{"compound": "ferroelectric t-PbTiO₃(001) (P4mm) between (001)-oriented platinum plates with no voltage across them", "system": "13 cation planes thick, ending in TiO2, fcc Pt strained to fit the film, abrupt single-domain model, planes counted from the interface that the polarization points away from", "method": "r2SCAN+rVV10", "remark": "not checked against measurements", "average Bader charge of the cations in cation plane 7 [e]": 2.30, "average Bader charge of the cations in cation plane 8 [e]": 1.43, "average Bader charge of the cations in cation plane 9 [e]": 2.29, "average Bader charge of the cations in cation plane 10 [e]": 1.43, "average Bader charge of the cations in cation plane 11 [e]": 2.29, "average Bader charge of the cations in cation plane 12 [e]": 1.43}
{"compound": "wurtzite AlN(0001) capacitor with shorted NiAl(110) electrodes", "system": "t = 8 cation planes, NiAl (CsCl type) strained to film, abrupt, single-domain, planes numbered along +P", "method": "r2SCAN+rVV10", "remark": "not checked against measurements; the electrode is strained by up to 6.0%", "average Bader charge of the cations in cation plane 7 [e]": 2.39, "average Bader charge of the cations in cation plane 8 [e]": 2.27}